Crystal & Symmetry & System & Functional & Remark & Result & expt. \\
\hline
Na2SrBe2F8 & R-3m & +2.4% shear strain between [11-20] and [1-100] & PET-MAD-S 1.6 (machine-learned potential) & - & strain energy E$_s$ -4.846 meV atom⁻¹; shear component of the stress tensor 0.434 GPa & - \\
C$_4$NbSiTa$_2$ & P3m1 & - & PBEsol+DMFT & - & calculated band-gap energy 0.00 eV & - \\
MnCoB2 & Pmc21 & at 2 GPa & DFT-r2SCAN & - & volume 8.0 Å³ per atom & - \\
As$_5$B$_6$Sb & Pm & -2% biaxial strain in the (100) plane & PET-OMat-S (machine-learned potential) & - & volume 14.2 Å³ per atom & - \\
A15 V3Si & Pm-3n & +0.75% shear strain between [110] and [001] & rSCAN & - & density of states within about 0.2 eV of the Fermi energy 1.460 states/eV per atom & - \\
NPdV$_3$ & Pm-3m & - & DFT-r2SCAN & without LO-TO splitting & maximum zone-center phonon frequency (no LO-TO splitting) 715 cm^-1 & - \\
Cu$_2$GeHgSeTe$_3$ & Cm & -2.4% biaxial strain in the (001) plane & DFT-HSE06 & doubtful & calculated band-gap energy 0.30 eV & - \\
MoSe2 & P21/m & - & r2SCAN+D3(BJ) & - & density ρ 6.607 g/cm3; ⟨d$_{NN}$⟩ 2.531 angstrom; lattice constant a 5.937 angstrom; unit-cell parameter b 3.284 angstrom; lattice parameter c 6.549 angstrom; interaxial angle β in the conventional cell 91.61 degrees & MoSe2 (P63/mmc): density 6.9 g/cm³ \\
PICl6 & P-421m & - & r2SCAN+D4 & - & median energy of optical excitations 8.355 eV & - \\
ordered K$_{0.25}$Rb$_{0.75}$LiTe & I4mm & -0.5% biaxial strain in the (001) plane & DFT-PBEsol & - & volume 30.6 Å³ per atom & - \\
CoFeV$_2$ & P4/mmm & - & rMS-RPBEl & - & density of states within about 0.2 eV of the Fermi energy 1.032 states/eV per atom; mean carrier speed at the Fermi energy 2.335 10⁵ m/s; spin polarisation near the Fermi level 65.19 %; largest single-site spin moment (m$_{max}$) 1.368 Bohr magnetons & - \\
H$_3$Li$_3$O$_3$W & R3 & - & DFT-HSE06 & - & ΔE$_f$ -1.30 eV/atom & - \\
BaO$_9$Ta$_7$ & P4/mmm & - & DFT-PBEsol & - & volume 12.6 Å³ per atom & - \\
Cl$_2$F$_2$KMn & P4/mmm & - & DFT-HSE06 & - & largest single-site spin moment (m$_{max}$) 3.981 Bohr magnetons & - \\
CoGa$_2$Hf$_6$ & P-62m & at 16 GPa & OFR2 & - & volume 16.8 Å³ per atom & - \\
AlGaNi$_3$Ta & Pmmm & - & MACE-MPA-0 (machine-learned potential) & - & volume 12.9 Å³ per atom & - \\